DFT results

LiY2Ag [P4/mmm] by PET-MAD-S 1.6 (machine-learned potential) => polycrystalline shear modulus in the Voigt-Reuss-Hill approximation 21.55 GPa, Hill Young's modulus EH 55.38 GPa, elastic stiffness coefficient c11 66.46 GPa, elastic stiffness coefficient c12 33.62 GPa, elastic stiffness coefficient c13 31.22 GPa, elastic stiffness coefficient c33 62.13 GPa
MgZrRhCu [F-43m] by PET-OMat-S (machine-learned potential) => polycrystalline shear modulus in the Voigt-Reuss-Hill approximation 35.77 GPa, Hill Young's modulus EH 97.48 GPa, elastic stiffness coefficient c11 148.0 GPa, elastic stiffness coefficient c12 103.5 GPa, elastic stiffness coefficient c44 49.22 GPa, Hill-averaged Poisson ratio 0.363
Zn3Se2Te [P3m1, trigonal] by PET-OMAD-S (machine-learned potential) => polycrystalline shear modulus in the Voigt-Reuss-Hill approximation 25.94 GPa, Hill Young's modulus EH 67.54 GPa, elastic stiffness coefficient c11 94.10 GPa, elastic stiffness coefficient c12 43.16 GPa, elastic stiffness coefficient c13 30.81 GPa, elastic stiffness coefficient c33 113.6 GPa
SrMgPO4F [C2/c, monoclinic] by SevenNet-0+D3(BJ) (machine-learned potential) => polycrystalline shear modulus in the Voigt-Reuss-Hill approximation 43.08 GPa, Hill Young's modulus EH 112.0 GPa, Hill-averaged Poisson ratio 0.299, polycrystalline longitudinal elastic wave velocity vl 6.288 km/s, vt (polycrystal) 3.365 km/s, Debye temperature ΘD from the average sound velocity 484.4 K